Calculated properties

gaseous BMe(NEtMe), name: (ethylmethylamido)(methyl)boron; CCSD(T)//ωB97X-D3(BJ) (remark: not checked against measurements); vertical ionization energy 6.89 eV; first adiabatic ionization energy 5.57 eV
otherwise bare amorphous InGaZnO₄ slab carrying 12.0 adsorbed HF per nm², surface unit cell of 1.16 nm²; r²SCAN+rVV10 (remark: a rebuilt layer, which a real surface needn't reach; from a provisional projection; one patch of a glass that a learned potential made); mean ICOHP of the intact back bonds to Ga, In, Zn before the modification (surface O bonded to 1 H of the added atoms) -4.61 eV; mean ICOHP of the intact back bonds to Ga, In, Zn after the modification (surface O bonded to 1 H of the added atoms) -3.47 eV
splitting of BH₂OH* into co-products BH₂* and OH* on the (321) face of molybdenum; optB88-vdW//rev-vdW-DF2 (remark: not checked against measurements); energy change of the surface reaction, each species adsorbed on its own -0.99 eV
α-alumina, Cu at an interstitial site (Cuᵢ), charge state +1, free-carrier scattering neglected, defect concentration 1 × 10²⁰ cm⁻³, directionally averaged; HSE06 (partly with r²SCAN force constants) + T-matrix and Boltzmann transport (remark: the same calculation in r2SCAN missed its lab check on dopants that give free carriers; the defect's scattering is probably a little low); lattice thermal conductivity at room temperature with defect scattering from force-constant changes only (defect mass neglected) 29.7 W/mK